First-principles data

Q: What does PBEsol on HSE06 geometries give for a Sc interstitial in diamond cubic Si (charge +2, spin 1/2, about C3v symmetry, nucleus: Si with 4 Si at 2.34 to 2.48 Å and 1 Sc at 2.83 Å, 2.83 Å from the atom with the most spin, mean of 3 alike)?
A: The net spin on the atom (in its Voronoi cell) is 0.056 electrons.

Q: What does HSE give for a Zr dopant on a Hf site in monoclinic HfO₂ (space group #14) (charge -1, spin 1/2, about C1 symmetry, nucleus: Hf with 7 O at 2.05 to 2.25 Å, 5.77 Å from the atom with the most spin)?
A: The net spin on the atom (in its Voronoi cell) is 0.005 electrons and the net d spin on the atom (in its PAW sphere) is 0.004 electrons.

Q: What does HSE give for a pair made of a F dopant on a C site and a N interstitial in 4H-SiC (4H polytype, charge +1, spin 1/2, on the hexagonal site of C, about Cs symmetry, nucleus: Si with 1 N at 1.78 Å and 3 C at 1.86 to 1.87 Å, 1.78 Å from the atom with the most spin) (remark: a lower, rearranged state exists)?
A: The net spin on the atom (in its Voronoi cell) is 0.000 electrons, the net s spin on the atom (in its PAW sphere) is -0.003 electrons, the net p spin on the atom (in its PAW sphere) is -0.010 electrons and the net d spin on the atom (in its PAW sphere) is 0.010 electrons.

Task: estimate the DD-PBE0 on HSE06 geometries result for a Pt dopant on a Si site in beta-Si₃N₄ (space group #176) (charge -3, spin 1/2, about C1 symmetry, nucleus: Si with 4 N at 1.70 to 1.76 Å, 2.84 Å from the atom with the most spin).
Answer: net spin on the atom (in its Voronoi cell) 0.018 electrons

Task: estimate the PBEsol on HSE06 geometries result for a pair made of a B dopant on a Si site and a B dopant on a Si site in alpha-quartz SiO₂ (charge -1, spin 1/2, about C1 symmetry, nucleus: Si with 4 O at 1.60 to 1.63 Å, 3.81 Å from the atom with the most spin).
Answer: net spin on the atom (in its Voronoi cell) 0.002 electrons

Q: What does r2SCAN on HSE06 geometries give for a Mg dopant on a Sn site in tetragonal rutile SnO₂ (charge -1, spin 1/2, about Cs symmetry, nucleus: Sn with 6 O at 2.06 to 2.07 Å, 4.82 Å from the atom with the most spin, mean of 2 alike)?
A: The net spin on the atom (in its Voronoi cell) is 0.000 electrons.

Task: estimate the PBEsol on HSE06 geometries result for a pair made of a Ge vacancy defect and a F interstitial in zinc-blende SiGe (an ordered alloy, charge -1, spin 1, about Cs symmetry, nucleus: Ge with 3 Si at 2.39 to 2.42 Å, with the most spin, mean of 3 alike).
Answer: net spin on the atom (in its Voronoi cell) 0.236 electrons